Simulation summary

Within DFT (r2SCAN), N<sub>4</sub>Si<sub>3</sub> in C2/m is found to have a ΔE<sub>f</sub> of -1.15 eV atom⁻¹. In the lab, N4Si3 (phase not stated) shows a formation enthalpy of -787.8 kJ/mol (298.15 K).

Within DFT (r2SCAN), NiRh<sub>2</sub> in Immm is found to have a ΔE<sub>f</sub> of 0.04 eV atom⁻¹.

Within DFT (r2SCAN), GeNa<sub>2</sub>O<sub>4</sub>Zn in Pc is found to have a ΔE<sub>f</sub> of -1.89 eV atom⁻¹.

Within DFT (r2SCAN), Co<sub>7</sub>Y<sub>2</sub> in R-3m is found to have a ΔE<sub>f</sub> of -0.08 eV atom⁻¹.

Within HSE06+D3, CdGeLi<sub>2</sub>S<sub>3</sub>Se in Pmn2<sub>1</sub> is found to have a ΔE<sub>f</sub> of -0.96 eV atom⁻¹.

Within r2SCAN+rVV10, Bi<sub>2</sub>MgZr<sub>3</sub> in P4/nmm is found to have a ΔE<sub>f</sub> of -0.43 eV atom⁻¹.

Mo<sub>3</sub>Te<sub>10</sub>V<sub>2</sub> in C2/m was studied in vdW-DF-cx, where its ΔE<sub>f</sub> equals -0.28 eV atom⁻¹.

Au<sub>2</sub>Cd<sub>9</sub>La in I4<sub>1</sub>/amd was studied in DFT (r2SCAN), where its ΔE<sub>f</sub> equals -0.29 eV atom⁻¹.

AlNdO<sub>3</sub> perovskite in R-3c was studied in DFT (r2SCAN), where its ΔE<sub>f</sub> equals -3.58 eV atom⁻¹. Measurements on it find a formation enthalpy of -1794.1 kJ/mol (perovskite, 298 K).

PReTa<sub>2</sub> in I-42m was studied in r2SCAN+rVV10, where its ΔE<sub>f</sub> equals -0.51 eV atom⁻¹.

Within r2SCAN+rVV10, Cd<sub>3</sub>Cl<sub>4</sub>F<sub>2</sub>H<sub>12</sub>I<sub>6</sub>O<sub>3</sub> in Cm is found to have a ΔE<sub>f</sub> of -0.94 eV atom⁻¹.

OZn in P31m was studied in hybrid DFT (HSE06), where its ΔE<sub>f</sub> equals -1.47 eV atom⁻¹. As measured, OZn (zincite, P63mc) has a formation enthalpy of -348.3 kJ/mol (298 K).